| Compound | Symmetry | Case | Functional | Remark | Result |
|---|---|---|---|---|---|
| gaseous WOF | - | name: fluorooxotungsten | ωB97X-D3(BJ) | - | harmonic wavenumber of normal mode 1 of 3 in order of increasing frequency 149 cm^-1; harmonic wavenumber of normal mode 2 of 3 in order of increasing frequency 641 cm^-1; harmonic wavenumber of normal mode 3 of 3 in order of increasing frequency 1056 cm^-1 |
| heavily nitrogen-doped 3C-SiC (F-43m, doping concentration 1.8×10²¹ cm⁻³, 3.7% Si-site substitution) | - | regular array of uncharged dopant atoms, r2SCAN-optimized cell of the undoped host, site point group 3m, spin-orbit effects omitted | HSE06 on r2SCAN geometries | not checked against measurements | total magnetization per dopant atom 1 μ_B; on-site magnetic moment of nitrogen 0.21 μ_B; magnetic moment on the atoms neighboring N 0.29 μ_B |
| the reaction Ni(CH2CHCH2)(Cp)* → Ni(CH2CHCH2)* + (Cp)* on Ni/Si-terminated NiSi(111) precovered with 2.6 Si per nm² | - | 1.16 nm² cell | rev-vdW-DF2 | DFT didn't follow the whole path | transition-state Ni–C bond length for the bond being broken 3.28 Å; magnitude of the imaginary frequency at the transition state in the rigid-slab approximation 54 cm^-1; net QTAIM charge on the adsorbate in the transition state -1.31 e; zero-point vibrational energy correction to the forward reaction barrier -0.07 eV |
| one Al atom on free-standing pristine monolayer 1T-TiS2 | - | - | RPBE on r2SCAN+rVV10 geometries | not checked against measurements; assumes that the spin changes freely | ΔE‡ for passage through the sheet, relative to the landing site 1.86 eV; barrier to cross the sheet from its most stable binding site 1.90 eV |
| SiO2(101) (α-cristobalite, 4.9 F/nm²) | - | etch step (*O)SiF3 + HF(g) + HF(g) → *OH + HF(g) + SiF4(g) (HF breaking the last Si-O back bond, with a second HF as the proton's relay; once the site has reacted with 2 HF), 1.63 nm² supercell | rev-vdW-DF2//r2SCAN+rVV10 | r2SCAN+rVV10 missed its lab check on barriers | transition-state energy minus the sum of the isolated reactant energies 0.40 eV; E_a,rev (from adsorbed products) 1.05 eV |
| amorphous InGaZnO4 bearing 6.9 OH groups per square nanometer | - | F atom (bonded to In of the surface; F-surface In 2.15 Å) of reacted ClF3 (split into ClF2O (with O from the slab, on In) and F (on In)), adsorbate coverage of 0.86 per nm² | PBEsol ΔSCF on r2SCAN+rVV10 geometries | not checked against measurements; one small patch, and a learned potential made the glass; the surface is metastable, as it has a lower form; other products may be lower | chemical shift ΔE_b of the F 1s photoelectron line against its mean position for the different Cl-bonded F atoms in ClF3 vapour -4.90 eV |
| electron-impact fragmentation of CH2F2 gas into the cation CHF2⁺ and the atomic anion H⁻ | - | - | r2SCAN-D4//ωB97X-D3(BJ) | not checked against measurements | thermodynamic threshold energy at 0 K 12.21 eV |
| amorphous HfO2 with 6.7 OH per nm² | - | tetrakis(ethylmethylamido)hafnium adsorbed on a full inhibitor layer of bis(dimethylamino)dimethylsilane (bound by SiMe2(NMe2)2 + H* → SiC4H12N* + C2H7N; 1.7 per nm²), less one molecule per cell,, 1.19 nm² cell | transition-state theory on ωB97M-V//r2SCAN+rVV10 | not checked against measurements; crowded by its periodic images; one patch of a glass that a learned potential made; with estimated vibrations | Arrhenius activation energy for molecular desorption (250 °C) 1.52 eV; lg(k_des/s⁻¹), molecular desorption, T = 150 °C 2.3; lg(k_des/s⁻¹), molecular desorption, T = 250 °C 5.8; lg(k_des/s⁻¹), molecular desorption, T = 350 °C 8.1 |
| conversion of H3PO4 and Si(OH)2(SiH3)2 to Si(OH)2(SiH3)(OP(O)(OH)2) and SiH4 in aqueous medium | - | un-ionized molecules at 1 M in pure water, without explicit solvation | ωB97M-V/SMD//B3LYP-D4 | checked against only a few measurements | reaction Gibbs energy Δ_rG at 25 °C -124.8 kJ/mol; electronic energy difference ΔE_el (products minus reactants) -127.0 kJ/mol |
| gaseous Zr(NH2)2 | - | name: diamidozirconium | ωB97X-D3(BJ) | a ground state's spin is unsure | Zr–N distance (center to ligand) 2.014 Å; bond angle ∠(N–Zr–N) 125 ° |
| amorphous Ga2O3 (a-Ga2O3) | - | O atom (bonded to 4 Ga at 1.90 to 2.30 Å), defect-free, melt-quenched sample 3 | HSE06 on r2SCAN geometries | such values missed their lab check; a learned potential made the glass | oxygen-17 quadrupolar coupling C_Q 3.97 MHz |
| Si2ON2 | Cmc21, orthorhombic | tungsten interstitial | r2SCAN with HSE06 band edges | a lower state may be missing; spin-orbit coupling matters here, and is left out; less sure for a partly filled d or f shell; an unsure finite-size correction; the host's gap may be too narrow | trap level E_t − E_v (+2/+3) 1.46 eV; trap depth E_c − E_t (+2/+3) 5.15 eV; trap level E_t − E_v (−3/−2) 5.62 eV; trap depth E_c − E_t (−3/−2) 1.00 eV |
| non-crystalline Ga-Zn oxide of metal composition Ga:Zn = 1:1 | - | O atom (bonded to 2 Ga and 1 Zn; 3.10 Å from the defect) at an O vacancy holding two H (charge 0; as two H on metals; the missing O was bonded to 2 Ga and 2 Zn; nearest metals Ga at 1.9 Å, Zn at 2.3 Å, Zn at 2.7 Å, Zn at 3.0 Å and Ga at 3.0 Å) | r2SCAN | such values missed their lab check; a learned potential made the glass | oxygen-17 quadrupolar coupling C_Q 6.28 MHz; η (EFG) 0.74 |
| an extra Zn atom in organosilicate glass (SiCOH) with CH2 as a quarter of its bridges | - | charge +2, Fermi level at mid-gap, mean over cells' lowest sites | HSE06 on r2SCAN geometries | not checked against measurements; the glass is a bond-switching model | formation energy with μ_Zn set to the energy of an isolated Zn atom 2.51 eV |
| an extra Al atom in amorphous TeO2 | - | charge +1, Fermi level at mid-gap, mean over cells' lowest sites | DD-PBE0 on r2SCAN geometries | not checked against measurements; a learned potential made the glass | formation energy with μ_Al set to the energy of an isolated Al atom -8.26 eV |
| gaseous OsCl | - | name: osmium monochloride | ωB97M-V//ωB97X-D3(BJ) | not checked against measurements; includes a large, rough spin-orbit shift | ionisation energy (vertical) 8.62 eV; adiabatic IP 8.62 eV; vertical electron affinity EA_v 1.48 eV; electron affinity (adiabatic) 1.72 eV |
| an adatom of Cl on free-standing monolayer 1T-HfS2 | - | - | dielectric-dependent range-separated hybrid r2SCAN | one charge is never the lowest in HSE06 (negative U); such values missed their lab check | trap level E_t − E_v (0/+1) 1.72 eV; donor ionization energy (0/+1) 1.33 eV; defect level ε(+1/0) with respect to the vacuum level -5.77 eV; acceptor ionization energy (−1/0) 0.93 eV; trap depth E_c − E_t (−1/0) 2.13 eV; defect level ε(0/-1) with respect to the vacuum level -6.57 eV |
| amorphous phase of In-Ga-Zn-O with 1:4:1 cation stoichiometry | - | Ga atom (bonded to 3 O and 1 H; to 4 O without the defect; 1.66 Å from the defect) at an O vacancy holding one H (charge +1; as H on metal; the missing O was bonded to 1 In and 2 Ga; nearest metals Ga at 1.7 Å, Ga at 1.9 Å, In at 2.2 Å, Ga at 3.4 Å and In at 3.4 Å) | HSE06 on r2SCAN geometries | such values missed their lab check; a learned potential made the glass | C_Q (e²qQ/h) of ⁷¹Ga -28.1 MHz |
| gas-phase dissociative ionization e⁻ + CuCp(CO) → Cu(CO) + Cp⁺ + 2 e⁻ | - | - | r2SCAN-D4//ωB97X-D3(BJ) | not checked against measurements | thermodynamic threshold energy at 0 K 12.08 eV |
| gas-phase reaction Al(CH3CH(CH2)CH3)2(acac) → Al(CH3CH(CH2)CH3)(acac)(CH3) + CH3CHCH2 | - | acac: acetylacetonate | ωB97M-V//PBE0-D3(BJ) | not checked against measurements | enthalpy of reaction at 298 K 80.2 kJ/mol |
| RhAl | Pm-3m, cubic | aluminum monovacancy | RPBE + transition-state theory with r2SCAN vibrations | the same calculation in r2SCAN missed its lab check on diffusion in compounds | log10 of the defect diffusion coefficient in cm²/s at 300 °C -18.4 |
| gas-phase dissociative electron attachment e⁻ + TaEtCl4 → TaEtCl3 + Cl⁻ | - | - | PBE0-D3(BJ)//ωB97X-D3(BJ) | not checked against measurements | thermodynamic threshold energy at 0 K 0.34 eV |
| CuAl2 | I4/mcm | dissolved Zr, rich limits set by the pure elements or spontaneous vacancies, ignoring other compounds | r2SCAN | this method missed its lab check; this route is in doubt | equilibrium activation energy for diffusion by the Al vacancy mechanism, relative to its most stable site (Cu-rich limit) 1.82 eV; Al-rich equilibrium activation enthalpy of diffusion via V_Al, with its most stable site as the zero of energy 2.06 eV |
| tetragonal (P42/nmc) ZrO2 with Ge on 6.25% of the cation sites | - | stress-free, one quasi-random Zr30Ge2O64 cell | r2SCAN+rVV10 | - | mean q_B(Ge) 2.48 e; mean q_B(Zr) 2.70 e; mean q_B(O) -1.34 e |